Simulation summary

Formula, Space group, System, Method, Remark, Result
In₅AlAs₃Sb₃, P3m1, "neutral Sb-on-As antisite (site 2 of 3), 36-site supercell", r2SCAN meta-GGA, -, mean outward relaxation of the nearest neighbours around the defect 0.136 Å; largest displacement of a host atom 0.160 Å
MnAu5Cu, P4/mmm, "neutral C interstitial, 28-atom cell", MS-PBEl, -, DOS near EF (about ±0.4 eV) 0.329 states/eV per atom; spin polarization near EF -3.62 %; net spin magnetization integrated over the cell 17.38 μB; maximum site-projected spin moment 4.274 μB
Y5ScAl4, P4/mmm, "(110) surface, 5.0 Å film", BEEF-vdW, doubtful, DOS near EF (about ±0.2 eV) 1.128 states/eV per atom
Sr8RhAu2, C2/m, "(110) surface, 7.6 Å film", PET-MAD-S 1.6 (machine-learned potential), -, specific surface energy 0.50 J m⁻²
Ba2GaBi5, I4mm, "neutral N interstitial, 32-atom cell", mBEEF, -, DOS near EF (about ±0.4 eV) 0.457 states/eV per atom
vanadium manganese cobalt silicide (V₂Mn₃CoSi₂), R3m, "(11-20) surface plane, 5.9 Å thick layer", DFT (PBEsol), doubtful, DOS near EF (about ±0.2 eV) 0.786 states/eV per atom; spin polarization near EF -23.51 %; maximum site-projected spin moment 1.714 μB
Cs2SrSn2Se4, C2/m, "(010) surface, 6.3 Å film", PBEsol+D3, "doubtful: the cells may differ in a second way, such as a distortion that only some of them made, so their differences needn't come from the stated change", ionization energy 4.29 eV
intermetallic Rh₄InSn₆, I-42m, "(001) surface plane, 14.5 Å thick layer", MS1, doubtful, DOS near EF (about ±0.2 eV) 0.363 states/eV per atom
CoPd3Si4, Pm, "Ni substituting for Co, 1 in 4", HSE06 hybrid DFT, doubtful: it includes the strain energy of another functional's geometry, energy of substitution -0.36 eV
MnFe3Co, Cmmm, "(010) surface, 9.9 Å film", r2SCAN meta-GGA, doubtful, specific surface energy 2.74 J m⁻²
Cd₂Zn₂S₃Te, R3m, "(11-20) surface plane, 4.0 Å thick layer", GAM, -, ionization energy 5.92 eV
TiSn₃S₆Te₂, P3m1, "P atom occupying a S lattice site (site 3 of 6), 1 out of 24", r2SCAN+D3(BJ)-ATM, -, energy of substitution 1.79 eV
VSnS₂Se₂, Pm, "Bi atom occupying a Sn lattice site (next to 1 S and 5 Se), 25% Bi substitution", rVV10, -, cell parameter a 6.653 Å; lattice parameter b 3.629 Å; lattice parameter c 11.61 Å; average nearest-neighbor distance at the 6-coordinate dopant site 2.835 Å; volume change per atom 1.542 %
scandium gold silicide (ScAu₂Si), Cmcm, "(110) surface plane, 11.1 Å thick layer", HISS, doubtful: it includes the strain energy of another functional's geometry, specific surface energy 1.58 J m⁻²
Ti₂TeSe₆, C2/m, "2D sheet, 1 ML", rVV10, -, E_vac − E_CBM 5.32 eV
intermetallic Y₃Sn₇, Cmmm, "(100) surface plane, 4.4 Å thick layer", DFT (PBEsol), doubtful, DOS near EF (about ±0.2 eV) 0.459 states/eV per atom
Sc2FeAg, P4/mmm, "(110) surface, 4.4 Å film", DFT (PBEsol), doubtful, computed E_gap 0.00 eV
HgZn₂SSe₂, Pm, "Al atom occupying a Zn lattice site (site 2 of 4), 1 out of 8", HSE06 hybrid DFT, -, computed widest band gap in the vicinity of the Fermi level 0.974 eV; computed highest occupied to lowest unoccupied eigenvalue gap 0.000 eV
Rb2VCl3F, Immm, "(100) surface, 4.2 Å film", r2SCAN meta-GGA, not the ground state, magnetic moment 0.43 μB per atom
Rb2MnCl4, I4/mmm, "Br substituting for Cl (next to 1 Mn), 1 in 16", r2SCAN+rVV10, -, net spin magnetization integrated over the cell 0.000 μB; maximum site-projected spin moment 4.532 μB
yttrium germanide (Y₅Ge₃), P6₃/mcm, "Zn atom occupying a Ge lattice site, 1 out of 12", r2SCAN meta-GGA, -, DOS near EF (about ±0.4 eV) 0.576 states/eV per atom
Ca2Cu2Sn, C2/c, "(010) surface, 11.2 Å film", HISS, -, E_vac − EF 3.21 eV
yttrium nickel gold boride (YNi₃AuB), P-31m, "C atom occupying a B lattice site, 1 out of 6", r2SCAN meta-GGA, -, DOS near EF (about ±0.4 eV) 0.444 states/eV per atom
naquite (FeSi), -, "(001) surface plane, 6.6 Å thick layer", HSE06 hybrid DFT, -, magnetic moment 0.94 μB per atom
Co3Cu2Al8, Cmmm, "Rh substituting for Co (8-fold site), 1 in 6", DFT (PBEsol), -, energy of substitution -0.96 eV
Ta₃WS₇Se, Cm, -, rev-vdW-DF2, -, DOS near EF (about ±0.4 eV) 0.505 states/eV per atom
WMo2Te6, P-6m2, "neutral Te vacancy (site 2 of 3), 36-atom cell, from the pure elements", PET-OMat-S (machine-learned potential), doubtful: it includes the strain energy of another functional's geometry, ΔEf 2.77 eV
InGaBAs3, Imm2, "Ge substituting for As (next to 2 B), 1 in 15", r2SCAN+D3(BJ), -, energy of substitution 0.69 eV
intermetallic Au₂SnBi₂, P2₁/m, -, DFT (PBEsol), -, mean atomic volume 26.0 Å³ per atom
BaMgAuZn, R3m, "(11-20) surface, 7.0 Å film", rev-vdW-DF2, doubtful: it includes the strain energy of another functional's geometry, specific surface energy 0.70 J m⁻²
strontium gold phosphide (SrAuP), P6₃/mmc, "(11-20) surface plane, 4.3 Å thick layer", r2SCAN meta-GGA, -, specific surface energy 0.86 J m⁻²
intermetallic Sc₄NiCu₂Ga, R-3m, "(11-20) surface plane, 9.1 Å thick layer", r2SCAN+rVV10, -, specific surface energy 1.51 J m⁻²